DFT results

formula; symmetry; system; expt.; functional; remark; result
TiO2; P3121; on the lattice of GeO2; "unstrained TiO2 (anatase, I41/amd): refractive index = 2.6 (at 589 nm, single listed index); unstrained TiO2 (rutile, P42/mnm): electronic permittivity = 7.37 (weighted mean over directions), size of the birefringence = 0.287 (visible)"; DFT-LDA; -; "min. optical phonon freq. at Γ (imag. as negative) 117.0 cm^-1; average ε∞ 4.676; static refractive index n(0) averaged over directions 2.162; refractive index difference ne − no 0.110"
Ga2PAs; P3m1, #156; -; -; r²SCAN; -; "unit-cell parameter a 3.930 Å; c lattice constant 19.25 Å; density 4.748 g/cm3; mean NN distance 2.386 Å; shortest Ga–neighbor distance in the first coordination shell 2.357 Å; maximum first-shell Ga–neighbour separation r_max 2.451 Å"
BaAl2; Fd-3m, #227; -; -; GGA-PBE; -; "polycrystalline Poisson's ratio ν (Hill average) 0.203; longitudinal wave speed cL in a polycrystal 4.553 km s⁻¹; vt (polycrystal) 2.780 km s⁻¹; Debye temperature derived from elastic moduli 308.3 K"
Ba2Mn2Bi2O; P63/mmc, #194; -; -; r²SCAN; not the ground state; "near-Fermi-level density of states (DOS, window half-width ≈ 0.4 eV) 0.084 states/eV per atom; spin polarization P close to the Fermi level -14.20 %; largest on-site spin moment 3.807 μ_B"